DFT results

According to r2SCAN, a silicon atom occupying a cobalt lattice site (next to 3 B) in τ-B6Co23 (on 1 of 23 sublattice sites) has a density of states within about 0.4 eV of the Fermi level of 0.856 states/eV per atom, a spin polarisation near the Fermi level of -60.74 %, a net spin moment of the cell of 32.64 μB and a largest spin moment on one atom of 2.281 μB.
At the LDA level, a chromium atom occupying an iridium lattice site (site 1 of 2) in IrTa (Pmma, no. 51) (on 1 of 12 sublattice sites) shows a density of states within about 0.4 eV of the Fermi level of 0.813 states/eV per atom.